Computed values

crystal	symmetry	case	theory	remark	result
B-substituted wurtzite GaN (8.33% cation-site substitution)	-	(0001) layer, +3% biaxial strain, one quasi-random Ga44B4N48 structure, lowest polarization-inversion path found with no constraint on the path, 48 formula units	r2SCAN+rVV10	-	volume per cation site (at the transition state) 22.81 Å³; c/a ratio (at the transition state) 1.579; calculated band gap (at the transition state) 2.14 eV
3C-carborundum	F-43m	iron substituting for silicon, q = +1, 1 unpaired spin, defect density 1e20 cm⁻³, RTA at 300 K without phonon-carrier scattering	HSE06 (partly with r2SCAN force constants) + T-matrix and Boltzmann transport	the same calculation in r2SCAN missed its lab check on dopants that give free carriers; the defect's scattering is probably a little low; leaves out scattering by the defect's spin or reorientation; may not be converged in the phonon mesh; from a small supercell, whose images affect the defect strongly	phonon frequency (below which 50% of the heat is carried) 3.0 THz; phonon mean free path (below which 50% of the heat is carried) 1200 nm
c-ZrO2 (110) slab in vacuum (Fm-3m, 12 cation layers)	-	bare slab, symmetry preserved	r2SCAN+rVV10	not checked against measurements; keeps its phase only while its symmetry is held; the k-mesh can miss a band edge	ionisation energy (mean of both faces) 5.19 eV; electron affinity (mean of both faces) 1.76 eV; calculated band gap (counting any surface states) 3.44 eV
two-atom system of uncharged Ne and Hf in free space	-	best candidate found for the electronic ground state	scalar-relativistic r2SCAN	-	highest occupied orbital energy (0.25 Å apart) -3.80 eV; highest occupied orbital energy (0.3 Å apart) -4.40 eV; highest occupied orbital energy (0.35 Å apart) -5.53 eV; highest occupied orbital energy (0.4 Å apart) -5.94 eV; highest occupied orbital energy (0.45 Å apart) -5.10 eV; highest occupied orbital energy (0.5 Å apart) -4.32 eV